Relaxed structures from a DFT study of the etch step (*Ge)2(*GeH)Si(OH) + HF(g) + H2O(g) → (*Ge)(*GeH)SiF(OH) + *GeH + H2O(g) (HF breaking the Si-Ge back bond, with H2O as the proton's relay) on Si0.5Ge0.5(100), with OH on each dimer's Si and H on its Ge, on alternate sides of the row

They can include metastable forms, forms that only their symmetry keeps from distorting, and reference structures, such as a clean host or a free molecule. Many lattices were held, and may come from another functional. Learned potentials proposed many of the starting structures, and made any amorphous part.

A slab (1 F, 28 Ge, 27 H, 5 O and 28 Si atoms), relaxed in r2SCAN+rVV10 with the first 32 atoms held:
89
Lattice="11.0667 0 0 0 11.0667 0 0 0 27.5" pbc="T T F"
H 3.598 0.842 6.015
H 9.121 0.841 6.005
H 4.704 1.916 6.021
H 10.257 1.954 6.036
H 0.807 3.582 6.037
H 6.372 3.599 6.017
H 1.93 4.685 6.029
H 7.483 4.721 6.046
H 9.133 6.326 6.044
H 3.584 6.371 6
H 4.724 7.489 6.036
H 10.237 7.505 6.044
H 0.831 9.102 6.049
H 6.342 9.119 6.042
H 1.928 10.234 6.017
H 7.467 10.225 6.018
Ge 2.767 0 6.959
Ge 8.3 0 6.959
Si 0 2.767 6.959
Ge 5.533 2.767 6.959
Ge 2.767 5.533 6.959
Si 8.3 5.533 6.959
Si 0 8.3 6.959
Si 5.533 8.3 6.959
Si 1.383 1.383 8.343
Ge 6.917 1.383 8.343
Si 4.15 4.15 8.343
Ge 9.683 4.15 8.343
Si 1.383 6.917 8.343
Si 6.917 6.917 8.343
Ge 4.15 9.683 8.343
Ge 9.683 9.683 8.343
Si 2.716 2.812 9.678
Si 0.049 5.517 9.707
Ge 5.541 5.525 9.725
Ge 2.755 8.274 9.744
Si 8.253 8.303 9.69
Si 5.544 11.052 9.715
Ge 0.004 0.046 9.764
Ge 8.339 2.738 9.791
Ge 4.109 1.385 10.992
Ge 9.659 6.902 10.998
Si 1.354 4.129 11.142
Si 6.945 4.158 11.073
Si 1.401 9.699 11.063
Si 9.735 1.412 11.236
Ge 4.152 6.897 11.219
Ge 6.903 9.675 11.167
Ge 5.536 2.771 12.376
Si 8.29 5.529 12.384
Ge 11.049 8.333 12.378
Si 2.766 11.048 12.373
Ge 8.349 0.011 12.622
Si 0.039 2.777 12.612
Ge 2.71 5.484 12.63
Si 5.524 8.296 12.615
Si 1.463 1.288 13.837
Si 6.961 6.845 13.818
Si 4.088 9.743 13.83
Ge 6.843 1.431 13.938
Ge 9.646 4.25 13.917
Ge 1.27 6.981 13.943
Si 9.763 9.634 13.914
Ge 4.19 4.045 13.959
Si 5.04 0.385 15.107
Si 6.017 5.091 15.085
Ge 8.759 7.805 15.088
Ge 2.25 8.885 15.121
Si 0.481 10.614 15.092
Ge 3.302 2.103 15.166
Ge 7.754 3.341 15.18
Si 10.511 6.091 15.194
F 1.292 4.151 15.631
H 1.875 4.638 16.265
H 8.316 8.171 16.535
H 2.944 2.375 16.647
O 5.463 5.581 16.603
H 2.656 8.534 16.582
O 5.436 10.87 16.615
O 0.01 11.058 16.621
H 8.119 3.007 16.65
O 10.811 5.906 16.826
H 0.528 0.691 17.033
H 3.681 5.543 16.956
H 6.021 0.356 17.141
H 6.014 6.219 17.07
H 2.354 6.346 17.149
O 2.726 5.455 17.157
H 10.238 6.446 17.378

A slab (1 F, 28 Ge, 27 H, 5 O and 28 Si atoms), relaxed in r2SCAN+rVV10 with the first 32 atoms held:
89
Lattice="11.0667 0 0 0 11.0667 0 0 0 27.5" pbc="T T F"
H 3.598 0.842 6.015
H 9.121 0.841 6.005
H 4.704 1.916 6.021
H 10.257 1.954 6.036
H 0.807 3.582 6.037
H 6.372 3.599 6.017
H 1.93 4.685 6.029
H 7.483 4.721 6.046
H 9.133 6.326 6.044
H 3.584 6.371 6
H 4.724 7.489 6.036
H 10.237 7.505 6.044
H 0.831 9.102 6.049
H 6.342 9.119 6.042
H 1.928 10.234 6.017
H 7.467 10.225 6.018
Ge 2.767 0 6.959
Ge 8.3 0 6.959
Si 0 2.767 6.959
Ge 5.533 2.767 6.959
Ge 2.767 5.533 6.959
Si 8.3 5.533 6.959
Si 0 8.3 6.959
Si 5.533 8.3 6.959
Si 1.383 1.383 8.343
Ge 6.917 1.383 8.343
Si 4.15 4.15 8.343
Ge 9.683 4.15 8.343
Si 1.383 6.917 8.343
Si 6.917 6.917 8.343
Ge 4.15 9.683 8.343
Ge 9.683 9.683 8.343
Si 2.712 2.814 9.675
Si 0.043 5.52 9.706
Ge 5.551 5.523 9.726
Ge 2.755 8.278 9.743
Si 8.252 8.302 9.693
Si 5.548 11.047 9.714
Ge 0.002 0.045 9.762
Ge 8.339 2.735 9.792
Ge 4.105 1.38 10.98
Ge 9.654 6.901 11.007
Si 1.345 4.129 11.135
Si 6.962 4.164 11.084
Si 1.396 9.699 11.064
Si 9.722 1.394 11.236
Ge 4.174 6.914 11.208
Ge 6.906 9.676 11.175
Ge 5.539 2.762 12.355
Si 8.297 5.537 12.417
Ge 11.021 8.358 12.379
Si 2.764 11.051 12.37
Si 0.015 2.768 12.595
Ge 2.706 5.519 12.584
Si 5.542 8.299 12.635
Ge 8.348 11.062 12.651
Si 1.435 1.285 13.818
Si 4.1 9.767 13.834
Ge 6.828 1.436 13.944
Ge 4.172 4.061 13.891
Ge 9.655 4.241 13.937
Si 6.999 6.873 13.864
Ge 1.266 7.01 13.896
Si 9.73 9.589 13.969
Si 5.999 5.088 15.027
Si 5.007 0.43 15.122
Ge 3.256 2.152 15.132
Ge 8.896 7.655 15.139
Ge 2.249 8.901 15.086
Si 0.46 10.613 15.089
Ge 7.738 3.345 15.184
Si 10.84 5.819 15.323
F 1.099 4.622 15.662
H 2.135 5.193 16.415
O 5.335 5.552 16.547
H 8.362 8.122 16.543
H 2.852 2.51 16.589
H 2.644 8.504 16.557
O 5.369 10.947 16.649
O 0.03 11.064 16.629
H 8.06 3.019 16.666
H 3.824 5.626 16.746
H 2.604 6.707 16.818
H 0.599 0.65 17.05
O 2.825 5.762 16.969
O 10.837 6.042 16.984
H 6.026 0.387 17.136
H 5.873 6.155 17.074
H 10.201 6.703 17.274

A slab (1 F, 28 Ge, 27 H, 5 O and 28 Si atoms), relaxed in r2SCAN+rVV10 with the first 32 atoms held:
89
Lattice="11.0667 0 0 0 11.0667 0 0 0 27.5" pbc="T T F"
H 3.598 0.842 6.015
H 9.121 0.841 6.005
H 4.704 1.916 6.021
H 10.257 1.954 6.036
H 0.807 3.582 6.037
H 6.372 3.599 6.017
H 1.93 4.685 6.029
H 7.483 4.721 6.046
H 9.133 6.326 6.044
H 3.584 6.371 6
H 4.724 7.489 6.036
H 10.237 7.505 6.044
H 0.831 9.102 6.049
H 6.342 9.119 6.042
H 1.928 10.234 6.017
H 7.467 10.225 6.018
Ge 2.767 0 6.959
Ge 8.3 0 6.959
Si 0 2.767 6.959
Ge 5.533 2.767 6.959
Ge 2.767 5.533 6.959
Si 8.3 5.533 6.959
Si 0 8.3 6.959
Si 5.533 8.3 6.959
Si 1.383 1.383 8.343
Ge 6.917 1.383 8.343
Si 4.15 4.15 8.343
Ge 9.683 4.15 8.343
Si 1.383 6.917 8.343
Si 6.917 6.917 8.343
Ge 4.15 9.683 8.343
Ge 9.683 9.683 8.343
Si 2.706 2.809 9.671
Si 0.048 5.513 9.706
Ge 5.57 5.515 9.719
Ge 2.751 8.281 9.74
Si 8.256 8.288 9.69
Si 5.547 11.046 9.715
Ge 11.06 0.067 9.774
Ge 8.336 2.744 9.801
Ge 4.097 1.381 10.974
Ge 9.651 6.877 11.007
Si 1.35 4.126 11.142
Si 6.963 4.165 11.11
Si 1.388 9.71 11.057
Ge 4.197 6.915 11.171
Ge 6.907 9.656 11.161
Si 9.722 1.433 11.27
Ge 5.513 2.764 12.358
Ge 11.035 8.328 12.353
Si 2.754 11.057 12.367
Ge 2.785 5.481 12.536
Si 8.306 5.539 12.456
Si 5.521 8.298 12.626
Ge 8.343 11.042 12.621
Si 0.021 2.82 12.665
Si 1.427 1.277 13.834
Ge 1.403 7.021 13.782
Si 4.059 9.744 13.833
Ge 6.779 1.364 13.885
Ge 4.195 4.068 13.944
Si 6.936 6.842 13.859
Si 9.768 9.593 13.922
Ge 9.597 4.255 14.066
H 0.448 6.089 14.535
Si 4.988 0.391 15.113
Ge 3.255 2.14 15.129
Ge 7.676 3.209 15.146
Si 6.031 5.037 15.124
Ge 2.251 8.856 15.125
Si 0.48 10.576 15.096
Ge 8.62 7.927 15.203
Si 9.706 5.887 15.943
H 7.982 8.536 16.473
H 2.826 2.49 16.588
H 7.983 2.801 16.605
H 2.66 8.467 16.565
O 5.376 10.925 16.633
O 11.056 10.994 16.625
O 5.795 5.452 16.711
F 0.043 5.983 16.741
H 2.735 4.574 16.871
O 3.021 5.496 16.871
H 4.872 5.655 16.959
H 2.207 6.008 16.955
H 6.012 0.384 17.128
H 0.626 0.392 17.176
O 8.749 5.376 17.168
H 7.794 5.539 17.191

A slab (1 F, 28 Ge, 27 H, 5 O and 28 Si atoms), relaxed in r2SCAN+rVV10 with the first 32 atoms held:
89
Lattice="11.0667 0 0 0 11.0667 0 0 0 27.5" pbc="T T F"
H 3.598 0.842 6.015
H 9.121 0.841 6.005
H 4.704 1.916 6.021
H 10.257 1.954 6.036
H 0.807 3.582 6.037
H 6.372 3.599 6.017
H 1.93 4.685 6.029
H 7.483 4.721 6.046
H 9.133 6.326 6.044
H 3.584 6.371 6
H 4.724 7.489 6.036
H 10.237 7.505 6.044
H 0.831 9.102 6.049
H 6.342 9.119 6.042
H 1.928 10.234 6.017
H 7.467 10.225 6.018
Ge 2.767 0 6.959
Ge 8.3 0 6.959
Si 0 2.767 6.959
Ge 5.533 2.767 6.959
Ge 2.767 5.533 6.959
Si 8.3 5.533 6.959
Si 0 8.3 6.959
Si 5.533 8.3 6.959
Si 1.383 1.383 8.343
Ge 6.917 1.383 8.343
Si 4.15 4.15 8.343
Ge 9.683 4.15 8.343
Si 1.383 6.917 8.343
Si 6.917 6.917 8.343
Ge 4.15 9.683 8.343
Ge 9.683 9.683 8.343
Si 2.718 2.813 9.675
Si 0.042 5.523 9.709
Ge 5.538 5.527 9.723
Ge 2.755 8.275 9.745
Si 8.254 8.303 9.694
Si 5.549 11.046 9.715
Ge 0.005 0.042 9.763
Ge 8.339 2.738 9.791
Ge 4.11 1.381 10.982
Ge 9.656 6.907 11.014
Si 1.356 4.135 11.133
Si 6.944 4.162 11.068
Si 1.397 9.695 11.068
Si 9.729 1.399 11.232
Ge 4.163 6.909 11.22
Ge 6.905 9.669 11.176
Ge 5.544 2.762 12.359
Si 8.273 5.537 12.392
Ge 11.051 8.335 12.401
Si 2.772 11.047 12.364
Si 0.04 2.771 12.585
Ge 2.712 5.498 12.616
Si 5.533 8.294 12.638
Ge 8.356 11.062 12.635
Si 1.467 1.294 13.816
Si 4.079 9.744 13.834
Ge 6.852 1.433 13.933
Ge 4.206 4.06 13.921
Ge 9.643 4.237 13.884
Si 6.97 6.847 13.867
Ge 1.29 6.991 13.963
Si 9.781 9.637 13.952
Si 5.04 0.393 15.092
Ge 3.316 2.122 15.121
Si 6.002 5.077 15.111
Ge 8.782 7.804 15.137
Si 0.493 10.66 15.122
Ge 7.76 3.341 15.18
Si 10.51 6.067 15.171
Ge 2.25 8.905 15.157
O 0.072 0.127 16.629
H 2.992 2.387 16.604
H 8.15 2.993 16.64
O 5.356 5.463 16.614
H 8.355 8.15 16.583
H 2.678 8.543 16.6
O 5.4 10.892 16.609
O 10.841 5.697 16.75
H 0.39 1.003 16.887
H 10.901 4.749 16.962
H 3.406 5.047 17.105
H 5.895 0.41 17.19
F 0.732 3.207 17.211
H 1.998 5.731 17.193
H 5.904 5.979 17.214
H 1.535 3.773 17.281
O 2.497 4.939 17.437

A slab (1 F, 28 Ge, 27 H, 5 O and 28 Si atoms), relaxed in r2SCAN+rVV10 with the first 32 atoms held:
89
Lattice="11.0667 0 0 0 11.0667 0 0 0 27.5" pbc="T T F"
H 3.598 0.842 6.015
H 9.121 0.841 6.005
H 4.704 1.916 6.021
H 10.257 1.954 6.036
H 0.807 3.582 6.037
H 6.372 3.599 6.017
H 1.93 4.685 6.029
H 7.483 4.721 6.046
H 9.133 6.326 6.044
H 3.584 6.371 6
H 4.724 7.489 6.036
H 10.237 7.505 6.044
H 0.831 9.102 6.049
H 6.342 9.119 6.042
H 1.928 10.234 6.017
H 7.467 10.225 6.018
Ge 2.767 0 6.959
Ge 8.3 0 6.959
Si 0 2.767 6.959
Ge 5.533 2.767 6.959
Ge 2.767 5.533 6.959
Si 8.3 5.533 6.959
Si 0 8.3 6.959
Si 5.533 8.3 6.959
Si 1.383 1.383 8.343
Ge 6.917 1.383 8.343
Si 4.15 4.15 8.343
Ge 9.683 4.15 8.343
Si 1.383 6.917 8.343
Si 6.917 6.917 8.343
Ge 4.15 9.683 8.343
Ge 9.683 9.683 8.343
Si 2.72 2.811 9.674
Si 0.052 5.513 9.705
Ge 5.538 5.528 9.727
Ge 2.755 8.276 9.745
Si 8.256 8.301 9.688
Si 5.544 11.052 9.717
Ge 0.003 0.042 9.766
Ge 8.334 2.74 9.79
Ge 4.112 1.391 10.995
Ge 9.664 6.899 10.994
Si 1.364 4.127 11.136
Si 6.942 4.16 11.075
Si 1.4 9.696 11.07
Si 9.724 1.403 11.23
Ge 4.157 6.911 11.224
Ge 6.904 9.669 11.164
Ge 5.533 2.779 12.386
Si 8.29 5.534 12.379
Ge 11.063 8.309 12.383
Si 2.768 11.053 12.373
Ge 8.343 0 12.624
Si 0.036 2.769 12.586
Ge 2.721 5.486 12.625
Si 5.534 8.304 12.629
Si 1.457 1.299 13.834
Si 6.972 6.844 13.831
Si 4.09 9.759 13.838
Ge 6.834 1.42 13.944
Ge 9.662 4.249 13.889
Si 9.769 9.617 13.905
Ge 4.209 4.077 13.975
Ge 1.285 6.962 13.964
Si 5.003 0.421 15.126
Ge 7.761 3.341 15.143
Si 6.036 5.105 15.133
Ge 8.768 7.802 15.106
Ge 2.274 8.863 15.127
Si 0.516 10.583 15.054
Ge 3.27 2.158 15.167
Si 10.503 6.088 15.206
H 8.335 8.18 16.546
O 0.149 0.044 16.615
H 2.868 2.468 16.621
H 8.136 2.997 16.619
H 2.654 8.558 16.593
O 5.363 10.917 16.642
O 5.576 5.539 16.662
O 10.712 5.823 16.805
H 0.427 5.323 17.13
H 10.978 1.642 17.215
H 10.019 2.879 17.181
H 6.175 6.107 17.158
H 10.936 10.428 17.235
H 5.62 0.499 17.304
O 10.805 2.522 17.618
H 0.828 3.479 17.686
F 1.487 4.22 17.709

A slab (1 F, 28 Ge, 27 H, 5 O and 28 Si atoms), relaxed in r2SCAN+rVV10 with the first 32 atoms held:
89
Lattice="11.0667 0 0 0 11.0667 0 0 0 27.5" pbc="T T F"
H 3.598 0.842 6.015
H 9.121 0.841 6.005
H 4.704 1.916 6.021
H 10.257 1.954 6.036
H 0.807 3.582 6.037
H 6.372 3.599 6.017
H 1.93 4.685 6.029
H 7.483 4.721 6.046
H 9.133 6.326 6.044
H 3.584 6.371 6
H 4.724 7.489 6.036
H 10.237 7.505 6.044
H 0.831 9.102 6.049
H 6.342 9.119 6.042
H 1.928 10.234 6.017
H 7.467 10.225 6.018
Ge 2.767 0 6.959
Ge 8.3 0 6.959
Si 0 2.767 6.959
Ge 5.533 2.767 6.959
Ge 2.767 5.533 6.959
Si 8.3 5.533 6.959
Si 0 8.3 6.959
Si 5.533 8.3 6.959
Si 1.383 1.383 8.343
Ge 6.917 1.383 8.343
Si 4.15 4.15 8.343
Ge 9.683 4.15 8.343
Si 1.383 6.917 8.343
Si 6.917 6.917 8.343
Ge 4.15 9.683 8.343
Ge 9.683 9.683 8.343
Si 2.723 2.81 9.674
Si 0.053 5.515 9.704
Ge 5.539 5.527 9.725
Ge 2.755 8.276 9.746
Si 8.253 8.305 9.689
Si 5.544 11.052 9.719
Ge 0.001 0.042 9.765
Ge 8.334 2.738 9.792
Ge 4.112 1.389 10.998
Ge 9.664 6.904 10.989
Si 1.367 4.128 11.133
Si 6.935 4.156 11.076
Si 1.399 9.699 11.067
Si 9.718 1.395 11.234
Ge 4.165 6.911 11.223
Ge 6.902 9.673 11.171
Ge 5.536 2.769 12.397
Si 8.288 5.536 12.365
Ge 11.052 8.325 12.38
Si 2.768 11.051 12.371
Ge 8.332 0.001 12.644
Si 0.04 2.762 12.574
Ge 2.728 5.49 12.619
Si 5.531 8.309 12.639
Si 1.45 1.289 13.823
Si 6.99 6.85 13.831
Si 4.08 9.763 13.848
Ge 9.641 4.223 13.856
Ge 1.295 6.982 13.938
Si 9.768 9.619 13.922
Ge 6.827 1.424 13.974
Ge 4.208 4.076 13.978
Si 6.073 5.087 15.099
Si 10.542 6.02 15.14
Ge 8.809 7.77 15.119
Ge 2.25 8.886 15.136
Si 0.484 10.619 15.092
Si 5.013 0.396 15.168
Ge 3.263 2.143 15.157
Ge 7.789 3.323 15.178
O 0.122 0.125 16.605
H 2.77 2.492 16.59
H 8.194 3.021 16.634
H 8.37 8.127 16.566
H 2.649 8.534 16.59
O 10.881 5.476 16.669
O 5.638 5.564 16.658
O 5.368 10.87 16.651
H 6.077 6.351 17
H 10.515 10.729 17.111
H 5.747 0.432 17.303
H 0.293 6.072 17.253
H 5.116 4.324 17.769
H 3.966 3.294 17.919
F 6.342 1.645 18.29
H 5.739 2.43 18.311
O 4.81 3.56 18.306

A slab (1 F, 28 Ge, 27 H, 5 O and 28 Si atoms), relaxed in r2SCAN+rVV10 with the first 32 atoms held:
89
Lattice="11.0667 0 0 0 11.0667 0 0 0 27.5" pbc="T T F"
H 3.598 0.842 6.015
H 9.121 0.841 6.005
H 4.704 1.916 6.021
H 10.257 1.954 6.036
H 0.807 3.582 6.037
H 6.372 3.599 6.017
H 1.93 4.685 6.029
H 7.483 4.721 6.046
H 9.133 6.326 6.044
H 3.584 6.371 6
H 4.724 7.489 6.036
H 10.237 7.505 6.044
H 0.831 9.102 6.049
H 6.342 9.119 6.042
H 1.928 10.234 6.017
H 7.467 10.225 6.018
Ge 2.767 0 6.959
Ge 8.3 0 6.959
Si 0 2.767 6.959
Ge 5.533 2.767 6.959
Ge 2.767 5.533 6.959
Si 8.3 5.533 6.959
Si 0 8.3 6.959
Si 5.533 8.3 6.959
Si 1.383 1.383 8.343
Ge 6.917 1.383 8.343
Si 4.15 4.15 8.343
Ge 9.683 4.15 8.343
Si 1.383 6.917 8.343
Si 6.917 6.917 8.343
Ge 4.15 9.683 8.343
Ge 9.683 9.683 8.343
Si 2.721 2.81 9.674
Si 0.053 5.513 9.705
Ge 5.537 5.529 9.727
Ge 2.755 8.277 9.744
Si 8.256 8.302 9.688
Si 5.543 11.053 9.717
Ge 0.003 0.042 9.766
Ge 8.334 2.74 9.79
Ge 4.112 1.391 10.996
Ge 9.664 6.898 10.991
Si 1.366 4.127 11.136
Si 6.939 4.16 11.074
Si 1.401 9.697 11.069
Si 9.723 1.404 11.23
Ge 4.156 6.91 11.225
Ge 6.903 9.672 11.163
Ge 5.532 2.78 12.388
Si 8.291 5.533 12.375
Ge 11.061 8.31 12.379
Si 2.768 11.054 12.374
Ge 8.341 0.003 12.623
Si 0.037 2.77 12.585
Ge 2.722 5.485 12.629
Si 5.533 8.304 12.628
Si 1.459 1.301 13.834
Si 6.975 6.843 13.827
Si 4.09 9.758 13.839
Ge 6.835 1.424 13.944
Ge 9.661 4.247 13.885
Si 9.767 9.619 13.898
Ge 4.212 4.078 13.982
Ge 1.282 6.962 13.961
Si 0.51 10.587 15.048
Si 5.009 0.418 15.125
Ge 7.766 3.341 15.146
Si 6.043 5.108 15.134
Ge 8.772 7.802 15.101
Ge 2.27 8.864 15.125
Ge 3.277 2.152 15.169
Si 10.502 6.083 15.201
H 8.341 8.179 16.541
O 0.127 0.049 16.606
H 2.878 2.45 16.627
H 8.144 2.994 16.619
H 2.652 8.556 16.59
O 5.375 10.921 16.643
O 5.595 5.554 16.664
O 10.71 5.811 16.799
H 0.434 5.319 17.118
H 6.137 6.216 17.104
H 11.009 1.635 17.244
H 10.872 10.437 17.21
H 5.643 0.509 17.296
H 10.056 2.873 17.281
O 10.859 2.507 17.674
H 0.869 3.48 17.687
F 1.515 4.235 17.678

A slab (1 F, 28 Ge, 25 H, 4 O and 28 Si atoms), relaxed in r2SCAN+rVV10 with the first 32 atoms held:
86
Lattice="11.0667 0 0 0 11.0667 0 0 0 27.5" pbc="T T F"
H 3.598 0.842 6.015
H 9.121 0.841 6.005
H 4.704 1.916 6.021
H 10.257 1.954 6.036
H 0.807 3.582 6.037
H 6.372 3.599 6.017
H 1.93 4.685 6.029
H 7.483 4.721 6.046
H 9.133 6.326 6.044
H 3.584 6.371 6
H 4.724 7.489 6.036
H 10.237 7.505 6.044
H 0.831 9.102 6.049
H 6.342 9.119 6.042
H 1.928 10.234 6.017
H 7.467 10.225 6.018
Ge 2.767 0 6.959
Ge 8.3 0 6.959
Si 0 2.767 6.959
Ge 5.533 2.767 6.959
Ge 2.767 5.533 6.959
Si 8.3 5.533 6.959
Si 0 8.3 6.959
Si 5.533 8.3 6.959
Si 1.383 1.383 8.343
Ge 6.917 1.383 8.343
Si 4.15 4.15 8.343
Ge 9.683 4.15 8.343
Si 1.383 6.917 8.343
Si 6.917 6.917 8.343
Ge 4.15 9.683 8.343
Ge 9.683 9.683 8.343
Si 2.722 2.821 9.674
Si 0.057 5.513 9.704
Ge 5.514 5.541 9.734
Si 8.267 8.301 9.687
Si 5.546 11.052 9.717
Ge 0.014 0.015 9.756
Ge 8.327 2.749 9.784
Ge 2.75 8.278 9.755
Ge 4.113 1.4 10.986
Ge 9.684 6.907 10.996
Si 1.363 4.133 11.145
Si 6.925 4.173 11.065
Si 1.395 9.68 11.1
Si 9.718 1.373 11.177
Ge 6.913 9.666 11.158
Ge 4.126 6.911 11.263
Si 8.291 5.548 12.348
Si 2.774 0 12.365
Ge 5.523 2.798 12.385
Ge 11.046 8.304 12.442
Si 0.043 2.701 12.512
Ge 8.338 0.022 12.608
Si 5.559 8.298 12.629
Ge 2.675 5.492 12.704
Ge 9.606 4.119 13.731
Si 1.468 1.309 13.833
Si 7.011 6.839 13.84
Si 4.151 9.807 13.799
Ge 6.85 1.461 13.937
Si 9.77 9.68 13.911
Ge 4.231 4.099 14
Ge 1.266 7.024 14.096
H 10.56 5.07 14.472
Si 5.037 0.451 15.116
Ge 2.347 8.972 15.09
Si 0.523 10.634 15.093
Ge 3.28 2.175 15.169
Ge 7.812 3.332 15.177
Si 6.102 5.094 15.154
Ge 8.643 7.985 15.181
Si 10.674 6.891 15.9
H 7.993 8.559 16.463
O 0.145 0.02 16.639
H 2.844 2.493 16.616
H 8.257 2.978 16.612
H 2.781 8.677 16.554
O 5.412 10.909 16.614
O 5.809 5.514 16.731
F 10.582 5.527 16.741
H 5.512 6.413 16.899
O 0.046 8.026 17.037
H 5.901 0.419 17.208
H 10.931 10.335 17.178
H 0.887 7.887 17.488

A slab (1 F, 28 Ge, 25 H, 4 O and 28 Si atoms), relaxed in r2SCAN+rVV10 with the first 32 atoms held:
86
Lattice="11.0667 0 0 0 11.0667 0 0 0 27.5" pbc="T T F"
H 3.598 0.842 6.015
H 9.121 0.841 6.005
H 4.704 1.916 6.021
H 10.257 1.954 6.036
H 0.807 3.582 6.037
H 6.372 3.599 6.017
H 1.93 4.685 6.029
H 7.483 4.721 6.046
H 9.133 6.326 6.044
H 3.584 6.371 6
H 4.724 7.489 6.036
H 10.237 7.505 6.044
H 0.831 9.102 6.049
H 6.342 9.119 6.042
H 1.928 10.234 6.017
H 7.467 10.225 6.018
Ge 2.767 0 6.959
Ge 8.3 0 6.959
Si 0 2.767 6.959
Ge 5.533 2.767 6.959
Ge 2.767 5.533 6.959
Si 8.3 5.533 6.959
Si 0 8.3 6.959
Si 5.533 8.3 6.959
Si 1.383 1.383 8.343
Ge 6.917 1.383 8.343
Si 4.15 4.15 8.343
Ge 9.683 4.15 8.343
Si 1.383 6.917 8.343
Si 6.917 6.917 8.343
Ge 4.15 9.683 8.343
Ge 9.683 9.683 8.343
Si 2.721 2.824 9.674
Si 0.057 5.514 9.705
Ge 5.514 5.54 9.737
Si 8.267 8.301 9.687
Si 5.546 11.052 9.716
Ge 0.014 0.013 9.756
Ge 8.325 2.751 9.783
Ge 2.751 8.276 9.756
Ge 4.112 1.402 10.983
Ge 9.684 6.908 10.998
Si 1.365 4.137 11.146
Si 6.927 4.174 11.07
Si 1.393 9.676 11.102
Si 9.717 1.373 11.173
Ge 6.91 9.665 11.156
Ge 4.123 6.91 11.267
Ge 5.522 2.797 12.385
Si 8.296 5.548 12.354
Ge 11.051 8.294 12.448
Si 2.778 11.064 12.359
Si 0.04 2.703 12.505
Ge 8.333 0.027 12.604
Si 5.558 8.298 12.628
Ge 2.662 5.502 12.718
Ge 9.618 4.123 13.736
Si 1.468 1.311 13.819
Si 7.008 6.84 13.839
Si 4.148 9.806 13.796
Ge 6.851 1.465 13.938
Si 9.756 9.671 13.901
Ge 4.223 4.097 13.994
Ge 1.248 7.024 14.13
H 10.582 5.058 14.48
Si 0.529 10.606 15.046
Si 5.042 0.444 15.112
Si 6.076 5.102 15.146
Ge 2.363 8.959 15.102
Ge 3.284 2.168 15.162
Ge 7.81 3.345 15.169
Ge 8.641 7.979 15.186
Si 10.678 6.935 15.975
H 7.965 8.584 16.444
H 2.835 2.477 16.611
H 8.25 2.979 16.606
H 2.774 8.723 16.57
O 0.036 10.876 16.63
O 5.412 10.916 16.616
O 5.612 5.545 16.672
F 10.541 5.544 16.754
H 6.161 6.185 17.135
H 11.056 8.889 17.117
H 0.64 0.313 17.187
H 5.968 0.396 17.177
O 0.1 7.927 17.181

A slab (1 F, 28 Ge, 25 H, 4 O and 28 Si atoms), relaxed in r2SCAN+rVV10 with the first 32 atoms held:
86
Lattice="11.0667 0 0 0 11.0667 0 0 0 27.5" pbc="T T F"
H 3.598 0.842 6.015
H 9.121 0.841 6.005
H 4.704 1.916 6.021
H 10.257 1.954 6.036
H 0.807 3.582 6.037
H 6.372 3.599 6.017
H 1.93 4.685 6.029
H 7.483 4.721 6.046
H 9.133 6.326 6.044
H 3.584 6.371 6
H 4.724 7.489 6.036
H 10.237 7.505 6.044
H 0.831 9.102 6.049
H 6.342 9.119 6.042
H 1.928 10.234 6.017
H 7.467 10.225 6.018
Ge 2.767 0 6.959
Ge 8.3 0 6.959
Si 0 2.767 6.959
Ge 5.533 2.767 6.959
Ge 2.767 5.533 6.959
Si 8.3 5.533 6.959
Si 0 8.3 6.959
Si 5.533 8.3 6.959
Si 1.383 1.383 8.343
Ge 6.917 1.383 8.343
Si 4.15 4.15 8.343
Ge 9.683 4.15 8.343
Si 1.383 6.917 8.343
Si 6.917 6.917 8.343
Ge 4.15 9.683 8.343
Ge 9.683 9.683 8.343
Si 2.706 2.809 9.671
Si 0.051 5.511 9.706
Ge 5.57 5.515 9.719
Ge 2.749 8.282 9.739
Si 8.257 8.287 9.689
Si 5.545 11.049 9.717
Ge 11.058 0.069 9.772
Ge 8.334 2.744 9.802
Ge 4.097 1.386 10.979
Ge 9.652 6.875 11.003
Si 1.351 4.123 11.144
Si 6.962 4.166 11.112
Si 1.386 9.712 11.053
Ge 4.196 6.915 11.169
Ge 6.907 9.658 11.159
Si 9.723 1.435 11.27
Ge 11.033 8.329 12.347
Ge 5.511 2.771 12.367
Si 2.752 11.054 12.366
Ge 2.787 5.48 12.536
Si 8.311 5.535 12.454
Si 5.518 8.3 12.62
Ge 8.347 11.039 12.62
Si 0.021 2.818 12.668
Si 1.433 1.276 13.835
Si 6.94 6.847 13.849
Ge 1.394 7.017 13.775
Si 4.051 9.737 13.832
Ge 6.774 1.355 13.881
Si 9.767 9.586 13.922
Ge 4.184 4.065 13.966
Ge 9.605 4.26 14.07
H 0.433 6.082 14.513
Si 4.978 0.387 15.109
Ge 7.685 3.194 15.141
Si 6.055 5.028 15.105
Ge 2.242 8.845 15.126
Si 0.478 10.578 15.094
Ge 3.249 2.137 15.152
Ge 8.625 7.917 15.205
Si 9.72 5.882 15.953
H 7.974 8.531 16.469
H 2.83 2.48 16.605
H 7.97 2.805 16.609
H 2.66 8.448 16.56
O 5.372 10.901 16.622
O 11.049 11.006 16.616
O 5.904 5.428 16.728
F 0.052 6.005 16.721
H 5.368 6.199 16.945
H 5.948 0.396 17.15
H 0.59 0.465 17.146
O 8.77 5.363 17.177
H 7.805 5.467 17.157
